formula; space group; case; method; calculated band gap [eV]
PtPdCl₄; -; two-dimensional structure; hybrid DFT (HSE06); 2.76
HfTiGeSi3; C2; (100) surface, 8.6 Å film; r2SCAN+D3(BJ)-ATM; 0.00